DFT results

1. O-site N in amorphous Ga-Zn mixed oxide ([Ga]:[Zn] = 1:1), fourfold O site in the pristine host, with Ga at 1.89 Å and Zn at 1.94, 1.97 and 2.05 Å: hybrid DFT (HSE06) (remark: a learned potential made the glass; not checked against measurements, and a related check on crystals missed; the RPA puts such levels lower in energy; one site in one model) (-1/+1) charge transition level below the CBM 1.52 eV